At the HSE06@PBE level, a two-dimensional structure of ordered InSe0.5S0.5 (#8) (2-layer-thick film) shows a calculated Eg^dir of 2.537 eV.
According to DFT (PBEsol), ordered Ge2.5Si1.5C (#160) has an average volume per atom of 17.3 Å³ per atom.
At the DFT (PBE) level, a (11-20) film of Ti (about 7 Å thick, with Ni for the outermost Ti) shows an electron work function of 4.52 eV.
According to DFT (PBE), the (11-20) facet of Al2GaP2As (#156) (5.9 Å thick film) has an average distance from each atom to its closest neighbor of 2.376 Å, a height difference between the highest and lowest nuclei in the film of 4.592 Å and a closest atom–atom distance of 2.332 Å.
According to DFT (PBE), a barium-for-calcium substitution (next to 2 Ca and 10 Sr) in ordered Sr0.625Ca0.375 (#139) (1 in every 12 substituted) has an a-axis length of 8.362 Å, a cell length c of 11.53 Å, an average distance from the dopant site to its 12 nearest neighbors of 4.219 Å and a volume change per atom of 1.253 %.
According to DFT (r2SCAN), the (010) surface of Y2GaAlN4 (Cm) (8.7 Å film) (remark: doubtful: it includes the strain energy of another functional's geometry) has a surface energy σ of 0.78 J m⁻².
According to DFT (PBE), Y3AlO6 (#146) (remark: doubtful) has a hole conductivity effective mass (directional harmonic mean) of 2.148 m_e.
At the DFT (PBE) level, the (10-10) surface of NiAs-type NiBi (P63/mmc) (3.6 Å film) shows a D(E) averaged from about 0.2 eV below to about 0.2 eV above EF of 1.297 states/eV per atom.
According to DFT (LDA), a two-dimensional structure of ordered In0.5Ga0.5Se (#156) (2-layer-thick film) has a calculated bandgap of 1.05 eV.
According to DFT (PBEsol), chalcopyrite LiGaSe2 has a hole conductivity effective mass (directional harmonic mean) of 0.431 m_e, a shear modulus (VRH average) of 16.41 GPa, a Hill-averaged Young's modulus of 43.23 GPa, a c11 of 54.57 GPa and a c12 of 26.73 GPa.
At the DFT (PBE) level, chalcopyrite ZnGeP2 shows an a-axis length of 5.500 Å, a cell length c of 10.85 Å, a ρ of 4.049 g/cc, an average distance from each atom to its closest neighbor of 2.365 Å and an average nearest-neighbor distance around P (CN = 4) of 2.370 Å. Experimentally, it has a = 5.465, c = 10.771 Å (chalcopyrite) and a density of 4.17 g/cm³ (chalcopyrite).
According to HSE06@PBE, the (010) facet of ordered Hf0.5Zr0.5O2 (#7) (10.0 Å thick film) has a calculated bandgap of 5.33 eV.
According to PET-OMat-S (machine-learned potential), HfZrPt2Ge2 (#115) has a ZrPtGe–HfPtGe mixing energy (F-43m endmembers as reference) of -0.738 meV/atom.
At the HSE06@PBE level, neutral antisite selenium on the sulfur sublattice in ordered ZnS0.5Se0.5 (#115) (periodic cell with 32 atoms) shows a calculated largest energy gap near the Fermi level of 2.519 eV and a calculated E_LUMO − E_HOMO of 2.519 eV.
At the DFT (PBEsol) level, the (101) facet of ZrO2 (#137) (11.8 Å thick film) shows an electron affinity of 3.19 eV. When ZrO2 (phase not stated) is measured, the electron affinity is 2.4 eV.
According to MACE-MPA-0 (machine-learned potential), the (110) facet of Hf3AlN (#63) (6.3 Å thick film) has a surface energy σ of 2.01 J m⁻².
According to DFT (PBEsol), the (0001) facet of hexagonal diamond (C) (hydrogen-terminated film, 12.5 Å thick) has an electron affinity of 0.75 eV.
According to DFT (r2SCAN), the (100) facet of D023-ZrGa3 (10.0 Å thick film) has a D(E) averaged from about 0.2 eV below to about 0.2 eV above EF of 0.364 states/eV per atom.
According to vdW-DF-C09, a (110)-cut slab of BP (approximately 11 Å thick, with Sb on the outermost P sites) has an electron work function of 4.07 eV.
According to DFT (PBEsol), the (100) facet of WGeSn (#12) (17.3 Å thick film) has an average distance from each atom to its closest neighbor of 2.728 Å, a height difference between the highest and lowest nuclei in the film of 16.48 Å and a closest atom–atom distance of 2.614 Å.
According to DFT (LDA), a neutral tungsten-site vacancy in WNbS3Te (#156) (24-atom simulation cell, with respect to the elemental phases) (remark: doubtful: it includes the strain energy of another functional's geometry) has a formation energy E_f of 6.19 eV.
According to r²SCAN+D3(BJ), Ag3Sn (#187) has a D(E) averaged from about 0.4 eV below to about 0.4 eV above EF of 0.261 states/eV per atom.
At the DFT (PBE) level, a (0001)-cut slab of Co (approximately 14 Å thick, with Ni on the outermost Co sites) shows an electron work function of 4.86 eV.
According to DFT (PBE), the (11-20) facet of ZnAl (#166) (7.2 Å thick film) has a surface energy σ of 0.79 J m⁻².
At the DFT (PBE) level, In2AlGaP3As (Cm) shows a bulk modulus K of 65 GPa.
At the DFT (PBEsol) level, Cd substituting for Al (site 1 of 2) in InGa3Al2N6 (P3m1) (1 in 6) shows an a-axis length of 3.234 Å, a cell length c of 15.82 Å, an average distance from the dopant site to its 4 nearest neighbors of 2.217 Å and a volume change per atom of 2.018 %.
According to DFT (PBE), a neutral Pd vacancy (next to 2 Pd, 2 Pt and 6 Si) in PtPd2NiSi4 (Pm) (32-atom cell) has a D(E) averaged from about 0.4 eV below to about 0.4 eV above EF of 0.298 states/eV per atom.
At the LAK level, neutral interstitial nitrogen in wurtzite AlN (N-rich chemical potentials, 36 atoms per supercell, biaxial ε∥ = -0.5% in (0001)) (remark: doubtful: it includes the strain energy of another functional's geometry) shows a formation energy E_f of 5.12 eV.
At the DFT (PBE) level, the (110) facet of periclase (MgO) (6.0 Å thick film) (remark: doubtful: it includes the strain energy of another functional's geometry) shows a surface energy σ of 2.29 J m⁻². Measurements on MgO (Fm-3m) find a mean surface energy of 1 J/m² (298 K, in vacuum or inert gas).
According to DFT (r2SCAN), the (110) facet of AgInTe2 (#122) (9.1 Å thick film) has a VBM depth below vacuum of 5.40 eV.
According to DFT (r2SCAN), a neutral selenium-site vacancy in NaCuSe (#129) (periodic cell with 24 atoms) has an average displacement of first-nearest-neighbor atoms away from the defect site of -0.386 Å and a displacement d_max of the most displaced host atom of 1.167 Å.
At the DFT (r2SCAN) level, a carbon-for-nitrogen substitution (next to 3 Al and 3 Y) in Y2ScAlN4 (#166) (1 in every 16 substituted) shows a net spin magnetization integrated over the cell of 1 μ_B and a largest atomic spin magnetic moment of 0.434 μ_B.